DFT results

## MnRuAs2P2 (P2/m), superlattice with a 1 + 1 repeat
PET-OMat-S (machine-learned potential) results
bulk modulus: 166 GPa